wurtzite GaN, Cu<sub>Ga</sub>, charge -2, atom: N with 3 Ga at 1.88 Å and 1 Cu at 2.08 Å, 2.1 Å from the defect
functional: r²SCAN ΔSCF
remark: such values missed their lab check
N 1s core-level shift (CLS) referenced to the ideal bulk crystal: -1.59 eV
N 1s initial-state CLS vs. defect-free bulk: -1.56 eV
final-state term of the N 1s CLS (referenced to the defect-free bulk): -0.03 eV

rearranged form of bare monoclinic HfO2(001), then modified (O replaced by 2 Cl: 5.7 per nm²), recoil ejection of HfCl4 from the surface, kick along the outward normal to the group HfCl4 as a whole with ligands that it shared with its neighbours, which has 1 Hf-O and 2 Cl-Hf bonds to the surface and whose Hf lies 1.98 Å below the highest atom, 1.06 nm² cell at 0 K
functional: r2SCAN
initial length of the Hf–O bond to the surface: 2.01 Å
average Cl-Hf bond length to the surface before the kick: 2.69 Å
mean internal Hf-Cl bond length of the group before the kick: 2.40 Å
total Bader charge of the group before recoil: -0.01 e
initial Bader charge of the Hf recoil atom: 2.40 e
avg. Bader charge (bonded Hf neighbors, pre-kick): 2.58 e

amorphous In-Ga-Zn oxide (In:Ga:Zn = 4:1:1), In atom (neighbours O at 2.09, 2.11, 2.16 and 2.25 Å; H at 1.77 Å; nearest metal In at 3.21 Å; 1.77 Å from the defect) at interstitial H (charge -1; as H on metal; nearest metals In at 1.8 Å, Zn at 2.0 Å, In at 2.6 Å, Ga at 3.0 Å and Ga at 3.2 Å)
functional: r2SCAN
remark: such values missed their lab check, which had only other elements; a learned potential made the glass; usually not the lowest form at this charge
C_Q(¹¹⁵In): -352 MHz
η<sub>Q</sub>: 0.82

C (space group Fd-3m), Cd on C's site, net spin 3 μB at charge +1 and 2 μB at charge 0
functional: HISS
remark: such values missed their lab check
emission bandwidth at 0 K for electron capture by a center of charge +1: 0.21 eV
full width at half maximum of the emission band at 0 K for hole capture at charge 0: 0.21 eV

4H-SiC, Cl<sub>C</sub>–Ti<sub>Si</sub>, 4H polytype, charge 0, spin 1/2, on the quasi-cubic site of C and the quasi-cubic site of Si, about Cs symmetry, nucleus: Cl with 2 Si at 2.22 to 2.24 Å and 1 Ti at 2.41 Å, part of the defect, 2.41 Å from the atom with the most spin
functional: PBEsol on HSE06 geometries
remark: the ground state is unsure; the isotropic part lacks core polarization; in a test radical the isotropic part was over 25% off the all-electron value
a<sub>iso</sub>(³⁵Cl): -2.90 MHz
A<sub>aniso</sub>(³⁵Cl) (A∥ = A<sub>iso</sub> + 2A_aniso): -0.58 MHz

β-Si<sub>3</sub>N<sub>4</sub>(0001) terminated with 6.0 NH<sub>2</sub> and 6.0 NH groups per nm², reaction N-SiH2(NEt2)* + N2H4 → N-SiH2(NHNH2)* + HNEt2 (co-reactant's ligand exchange; following N-H* + SiH2(NEt2)2 → N-SiH2(NEt2)* + HNEt2; the grafted Si is bonded to one NH of the surface), simulation cell of area 1.50 nm²
functional: HSE06-D3(BJ)//r²SCAN+rVV10 with a CCSD(T) cluster correction
remark: not checked against measurements
energy of adsorption of the unreacted species (exothermic taken as negative): -0.43 eV
energy of the separated products relative to the separated reactants: 0.04 eV
relative energy of the adsorbed product state before desorption (separated reactants = 0): -0.29 eV
E<sub>des</sub> of the gas-phase product: 0.33 eV

amorphous Ga-Zn oxide (Ga:Zn = 1:1), O atom (of a hydroxyl; neighbours Zn at 2.01 Å (which has 3 O), Ga at 2.03 Å (4 O), Zn at 2.07 Å (4 O); H at 1.015 Å; 1.01 Å from the defect) at interstitial H (charge -1; as a hydroxyl; nearest metals Zn at 2.4 Å, Zn at 2.5 Å, Ga at 2.6 Å, Zn at 2.7 Å and Ga at 2.9 Å)
functional: r2SCAN
remark: not checked against measurements; a learned potential made the glass; metals trap two of the electrons; without the cell's charged background, about 0.2 eV higher per unit of positive charge; with the core hole its sign may differ
initial-state O 1s core-level shift (CLS) from the mean O binding energy in the defect-free film: 0.21 eV
O 1s binding energy shift without final-state effects, relative to the same atom in the absence of the defect: 0.00 eV

Sn_n (n = 5) on O-precovered Mo(110) (½ ML O in threefold hollows, 2×1 periodicity), prior to any reaction with the substrate
functional: RPBE
remark: the same calculation in r2SCAN+rVV10 missed its lab check; a larger cell may hold a lower, longer shape
energy difference between heaped or upright and flat-lying structures (former minus latter): 0.40 eV

Te_Se–V_Se complex with the vacancy across the layer in free-standing monolayer 2H-WSe<sub>2</sub>
functional: dielectric-dependent range-separated hybrid r²SCAN
remark: such values missed their lab check
acceptor level (−/0) above E<sub>v</sub>: 1.96 eV
acceptor level (−/0) below E<sub>c</sub>: 0.62 eV
ε(0/-1) vs. vacuum: -3.81 eV

gaseous ScCl2(OSiMe3), name: dichloro(trimethylsiloxo)scandium
functional: ωB97M-V without VV10//ωB97X-D3(BJ)
remark: not checked against measurements
static electronic polarizability (α<sub>xx</sub> + α<sub>yy</sub> + α<sub>zz</sub>)/3: 18.9 Å3

aqueous dissociation ([Hg(C<sub>6</sub>H<sub>5</sub>N<sub>3</sub>)(H<sub>2</sub>O)<sub>5</sub>]^2+ = [Hg(C<sub>6</sub>H<sub>5</sub>N<sub>3</sub>)(OH)(H<sub>2</sub>O)<sub>2</sub>]^+ + 2 H<sub>2</sub>O + H^+), ligand, in any protonation state: benzotriazole
functional: ωB97M-V/C-PCM//B3LYP-D4 with no outer waters and a literature proton hydration energy
remark: the same calculation in ωB97M-V/SMD missed its lab check
pK_a at 25 °C: -4.7

HfZrO<sub>4</sub> (space group No. 7), Cr<sub>Hf</sub>, polar orthorhombic phase, Hf and Zr in alternate (001) planes, charge +1, spin 1/2, about C1 symmetry, nucleus: Cr with 6 O at 1.61 to 2.13 Å, part of the defect and with the most spin
functional: HSE06
remark: may be spin-contaminated
Voronoi atomic spin population ρ: 1.215 electrons
l = 0 projected spin population in the atom's PAW sphere: 0.010 electrons
atomic p spin population ρ<sub>p</sub> (PAW sphere): 0.014 electrons
d-projected spin magnetization within the atom's PAW sphere: 1.203 electrons

cubic GaAs, Ta<sub>Ga</sub>, spin magnetic moments of 0 and 1 μB in charge states +2 and +1, respectively
functional: r2SCAN
ΔQ (+2/+1): 1.33 amu^½ Å
largest single-atom relaxation between charge states +2 and +1: 0.04 Å

α-cristobalite SiO<sub>2</sub>(101) with a single-silanol surface concentration of 4.9 × 10¹⁴ cm⁻², reaction O-Zr(C5H5)(NMe2)2* + NH3 → O-Zr(NH2)(NMe2)2* + CpH (co-reactant's ligand exchange; following O-H* + ZrCp(NMe2)3 → O-Zr(C5H5)(NMe2)2* + HNMe2; the grafted Zr is bonded to one O of the surface), simulation cell of area 1.63 nm²
functional: HSE06-D3(BJ)//r²SCAN+rVV10 with a ωB97M-V cluster correction
remark: not checked against measurements
energy of adsorption of the unreacted species (exothermic taken as negative): -0.66 eV
energy of the separated products relative to the separated reactants: 1.06 eV
relative energy of the adsorbed product state before desorption (separated reactants = 0): 0.52 eV
E<sub>des</sub> of the gas-phase product: 0.54 eV

gaseous TaCl4(O2CH), name: tetrachloro(formato)tantalum
functional: binary-encounter-Bethe (BEB) theory on G0W0 levels//ωB97X-D3(BJ)
remark: not checked against measurements
total electron-impact ionization cross section at 100 eV: 21.7 Å²
total electron-impact ionization cross section at 200 eV: 17.3 Å²
total electron-impact ionization cross section at 500 eV: 10.2 Å²
total electron-impact ionization cross section at 1000 eV: 6.20 Å²

2H-AlN, C<sub>N</sub>–O<sub>N</sub>, charge -1, spin 1/2, about Cs symmetry, nucleus: O with 4 Al at 1.84 to 2.03 Å, part of the defect, 2.02 Å from the atom with the most spin
functional: r²SCAN on HSE06 geometries
remark: this charge is never the stable one; in a test radical the isotropic part was over 25% off the all-electron value
¹⁷O Fermi contact term: -214 MHz
¹⁷O anisotropic hfi parameter (A∥ − a)/2: -10.1 MHz